Computed values

With the study of a defect (r2SCAN+rVV10, against HSE06's band edges), we obtain for As on Se's site in NbSe2Cl2 [P-1] a defect's formation energy in mid-gap, under the growth that favours it of 0.58 eV.
Calculations on interstitial C in La₃Al₅O₁₂ garnet with the study of a defect (r2SCAN, against HSE06's band edges) yield a defect's formation energy in mid-gap, under the growth that favours it of 5.03 eV and an interstitial's formation energy in mid-gap, from its element of 5.03 eV.
With the study of a defect (r2SCAN, against HSE06's band edges), we obtain for Pd on In's site in InS [Pnnm] a defect's formation energy in mid-gap, under the growth that favours it of 2.79 eV.
With the study of a defect (r2SCAN, against HSE06's band edges), we obtain for interstitial N in Ga4TiO8 [C2/m] a defect's formation energy in mid-gap, under the growth that favours it of 4.60 eV and an interstitial's formation energy in mid-gap, from its element of 3.57 eV.
Calculations on interstitial Ga in Zn4Se3S [R3m] with the study of a defect (r2SCAN, against HSE06's band edges) yield a defect's formation energy in mid-gap, under the growth that favours it of 2.47 eV and an interstitial's formation energy in mid-gap, from its element of 2.47 eV.
Calculations on Se-site P in CdZn₂Se₃ [Cc] with the study of a defect (r2SCAN+rVV10, against HSE06's band edges, with one trapped carrier's self-interaction removed) yield a defect's formation energy in mid-gap, under the growth that favours it of 0.59 eV and a defect's formation energy in mid-gap on its cheapest site, under the growth that favours it of 0.59 eV.
With the study of a defect (r2SCAN, against HSE06's band edges), we obtain for Fe on Al's site in AlN [Fm-3m] a defect's formation energy in mid-gap, under the growth that favours it of 1.16 eV.
With the study of a defect (r2SCAN+rVV10, against HSE06's band edges, with one trapped carrier's self-interaction removed), we obtain for As-site Cd in alpha-arsenic selenide a defect's formation energy in mid-gap, under the growth that favours it of 0.98 eV.
Calculations on Ga-site Mg in Sr₃Ga₂O₆ [I4/mmm] with the study of a defect (r2SCAN, against HSE06's band edges, with one trapped carrier's self-interaction removed) yield a defect's formation energy in mid-gap, under the growth that favours it of 0.04 eV.
With the study of a defect (r2SCAN, against HSE06's band edges), we obtain for Ge-site Ga in chalcopyrite magnesium germanium arsenide a defect's formation energy in mid-gap, under the growth that favours it of 0.34 eV.
With the study of a defect (r2SCAN, against HSE06's band edges), we obtain for Si-site Ga in BeZnSi₂As₄ [I-4] a defect's formation energy in mid-gap, under the growth that favours it of -0.23 eV and a defect's formation energy in mid-gap on its cheapest site, under the growth that favours it of -0.23 eV.
Calculations on interstitial Li in zinc-blende cadmium sulphide [F-43m] with the study of a defect (r2SCAN, against HSE06's band edges) yield a defect's formation energy in mid-gap, under the growth that favours it of -0.34 eV and an interstitial's formation energy in mid-gap, from its element of -1.79 eV.
With the study of a defect (r2SCAN, against HSE06's band edges), we obtain for interstitial O in ordered In₀.₁₂₅Ga₀.₈₇₅As [F-43m] a defect's formation energy in mid-gap, under the growth that favours it of 1.91 eV and an interstitial's formation energy in mid-gap, from its element of -0.96 eV.
Calculations on interstitial Co in dibismuth trimolybdenum dodecaoxide (Bi₂Mo₃O₁₂) [P2₁/c] with the study of a defect (r2SCAN, against HSE06's band edges) yield a defect's formation energy in mid-gap, under the growth that favours it of 0.03 eV and an interstitial's formation energy in mid-gap, from its element of -1.07 eV.
Calculations on Y-site Li in orthorhombic yttrium trifluoride with the study of a defect (r2SCAN, against HSE06's band edges, with one trapped carrier's self-interaction removed) yield a defect's formation energy in mid-gap, under the growth that favours it of -2.26 eV.
With the study of a defect (r2SCAN, against HSE06's band edges), we obtain for interstitial F in weberite-type La₃TaO₇ a defect's formation energy in mid-gap, under the growth that favours it of 0.53 eV and a mid-gap cost of interstitial F from its element of -3.01 eV.
Calculations on Rh on Ti's site in LiNbO3-type ZnTiO3 [R3c] with the study of a defect (r2SCAN, against HSE06's band edges) yield a defect's formation energy in mid-gap, under the growth that favours it of 0.50 eV.
With the study of a defect (r2SCAN+rVV10, against HSE06's band edges), we obtain for P on O's site in SnO [Pmn21] a defect's formation energy in mid-gap, under the growth that favours it of 2.69 eV.
Calculations on the S self-interstitial in alacranite (As₈S₉) with the study of a defect (r2SCAN+rVV10, against HSE06's band edges) yield a defect's formation energy in mid-gap, under the growth that favours it of 0.74 eV and an interstitial's formation energy in mid-gap, from its element of 0.53 eV.
With the study of a defect (r2SCAN, against HSE06's band edges), we obtain for Te-site P in Si₁₉Te₈ [R3c] a defect's formation energy in mid-gap, under the growth that favours it of -0.01 eV.
With the study of a defect (r2SCAN+rVV10, against HSE06's band edges), we obtain for interstitial Co in MgCd₂Te₃ [Cc] a defect's formation energy in mid-gap, under the growth that favours it of 1.92 eV and an interstitial's formation energy in mid-gap, from its element of 1.92 eV.
With the study of a defect (r2SCAN, against HSE06's band edges), we obtain for interstitial Cl in Hf3ZrO8 [P-1] a defect's formation energy in mid-gap, under the growth that favours it of 4.77 eV and an interstitial's formation energy in mid-gap, from its element of 3.57 eV.
Calculations on interstitial H in calcite-type zinc carbonate with the study of a defect (r2SCAN+rVV10, against HSE06's band edges) yield a defect's formation energy in mid-gap, under the growth that favours it of 1.81 eV.
Calculations on Sm-site Ca in SmBi₂O₄Br [P4/mmm] with the study of a defect (r2SCAN, against HSE06's band edges, with one trapped carrier's self-interaction removed) yield a defect's formation energy in mid-gap, under the growth that favours it of 0.36 eV.
Calculations on Rh on Ge's site in Cu2GeO3 [Cc] with the study of a defect (r2SCAN, against HSE06's band edges) yield a defect's formation energy in mid-gap, under the growth that favours it of 0.13 eV.
Calculations on Cd-site Cu in ordered Cd₀.₇₅Zn₀.₂₅Te [I-42m] with the study of a defect (r2SCAN+rVV10, against HSE06's band edges) yield a defect's formation energy in mid-gap, under the growth that favours it of 0.17 eV and a defect's formation energy in mid-gap on its cheapest site, under the growth that favours it of 0.17 eV.
Calculations on interstitial Zn in LaY₃O₆ [Ia-3] with the study of a defect (r2SCAN, against HSE06's band edges) yield a defect's formation energy in mid-gap, under the growth that favours it of 1.07 eV and an interstitial's formation energy in mid-gap, from its element of 1.07 eV.
Calculations on interstitial Co in MgCd3O4 [P-43m] with the study of a defect (r2SCAN, against HSE06's band edges) yield a defect's formation energy in mid-gap, under the growth that favours it of -0.66 eV and an interstitial's formation energy in mid-gap, from its element of -0.66 eV.
With the study of a defect (r2SCAN, against HSE06's band edges, with one trapped carrier's self-interaction removed), we obtain for interstitial F in ordered CuAlTe₀.₅S₁.₅ [C2] a defect's formation energy in mid-gap, under the growth that favours it of 1.31 eV and an interstitial's formation energy in mid-gap, from its element of -3.35 eV.
Calculations on Sb on Mo's site in HfMo2O8 [P-31c] with the study of a defect (r2SCAN+rVV10, against HSE06's band edges) yield a defect's formation energy in mid-gap, under the growth that favours it of 2.24 eV.
Calculations on Sc-site Cr in Ba₃ScBi₃ [Cmce] with the study of a defect (r2SCAN+rVV10, against HSE06's band edges) yield a defect's formation energy in mid-gap, under the growth that favours it of 1.19 eV and a defect's formation energy in mid-gap on its cheapest site, under the growth that favours it of 1.19 eV.
Calculations on La-site Ba in La₂NHCl₂ [Ibam] with the study of a defect (r2SCAN, against HSE06's band edges) yield a defect's formation energy in mid-gap, under the growth that favours it of 1.77 eV.